According to DFT (r2SCAN), the 151Eu nuclear gamma resonance (NGR) spectrum of triclinic Eu<sub>2</sub>MoO<sub>6</sub>V (P-1) has an isomer shift against EuF3 (Eu) of -8.4 mm/s.
At the DFT (r2SCAN) level, monoclinic CaGa<sub>6</sub>Pt<sub>3</sub> (P2<sub>1</sub>/m) shows a nearest neighbours (Pt–Ga) of 2.50 Å and a nearest neighbours (Ca–Ga) of 3.04 Å.
At the r2SCAN with spin–orbit coupling level, RbTlCaF4 (I4mm) shows a valence spin splitting of 5 meV, a conduction spin splitting of 9 meV and a conduction spin splitting coefficient α of 0.28 eV Å.
At the DFT (r2SCAN) level, Sc4Pt2Ga (R-3m) shows a field gradient Vzz (Ga) of -0.62 ×10²¹ V/m², a field gradient's asymmetry (Ga) of 0.00, a quadrupole coupling size (Ga) of 2.57 MHz and a highest NQR line (Ga) of 1.29 MHz.
According to DFT (r2SCAN), Ti2Co2Au (P4/mbm) has an interband ε2 (3 eV) of 24 and an interband ε2 (5 eV) of 7.5.
At the r2SCAN+rVV10 level, triclinic C<sub>26</sub>H<sub>16</sub>N<sub>8</sub>O<sub>4</sub> (P-1) shows a mean Bader basin volume (C) of 8.7 Å³, a mean Bader basin volume (H) of 5.1 Å³, a mean Bader basin volume (O) of 16.4 Å³ and a mean Bader basin volume (N) of 14.7 Å³.
According to r2SCAN+rVV10, monoclinic IrS<sub>8</sub>Sn<sub>3</sub> (C2/m) has a bulk modulus of 49 GPa.
At the r2SCAN+rVV10 level, monoclinic Au<sub>2</sub>F<sub>8</sub>Mg (C2/m) shows an energy above hull of 21 meV/atom, a cohesive energy of 3.41 eV/atom, a density of 6.42 g/cm³ and a formation energy with spin-orbit coupling of -1.931 eV/atom.
At the hybrid DFT (HSE06) level, rhombohedral Cr<sub>3</sub>Li<sub>3</sub>NiS<sub>8</sub> (R-3m) shows a theoretical band gap of 0.80 eV.
According to r2SCAN+U+rVV10, monoclinic Br<sub>6</sub>MnNa<sub>2</sub> (P2<sub>1</sub>/c) has a hole mass (at 13° from c) of 1.7 m_e, a hole mass (along b) of 3.2 m_e and a hole mass (at 13° from the normal to the bc plane) of 4.6 m_e.
At the DFT (r2SCAN) level, monoclinic ordered CaSn<sub>0.5</sub>Ge<sub>0.5</sub> (P2<sub>1</sub>/m) shows an elastic constant (C44) of 38.9 GPa, an elastic constant (C55) of 27.9 GPa, an elastic constant (C66) of 30.8 GPa, an elastic constant (C15) of -5.2 GPa, an elastic constant (C25) of -0.5 GPa and an elastic constant (C35) of 5.9 GPa.
According to DFT (r2SCAN), trigonal C<sub>2</sub>Sc<sub>9</sub>Sn<sub>3</sub> (P-3m1) has a volume of 19.9 Å³/atom.
According to r2SCAN+rVV10, monoclinic S<sub>2</sub>Se<sub>3</sub> (Cc) has a volume of 32.5 Å³/atom.
According to DFT (r2SCAN), Ti2RhCu (I4/mmm) has a states at the Fermi level per eV per atom of its element (Ti 3d) of 1.18, a states at the Fermi level per eV per atom of its element (Rh 4d) of 0.34 and a states at the Fermi level per eV per atom of its element (Cu 3d) of 0.20.
At the DFT (r2SCAN) level, cubic Co<sub>4</sub>TaZn (F-43m) shows an electrons per atom (filled shells, Ta 5d) of 4.3, a band centre from the Fermi level (filled shells, Ta 5d) of -3.11 eV, an electrons per atom (filled shells, Co 3d) of 7.8, a band centre from the Fermi level (filled shells, Co 3d) of -2.80 eV, an electrons per atom (filled shells, Zn 3d) of 9.9 and a band centre from the Fermi level (filled shells, Zn 3d) of -7.59 eV.
According to DFT (r2SCAN), monoclinic PdPt<sub>3</sub>Zn (P2<sub>1</sub>/m) has a unscreened plasma energy of free electrons of 3.09 eV, a least unscreened plasma energy over polarisations of 2.70 eV, a plasmonic quality −ε1/ε2 at 633 nm of 0.51, a sunlight absorbed by an opaque piece of 32 %, a daylight through a 10 nm film of 21 % and a width of hyperbolic range of 0.00 eV.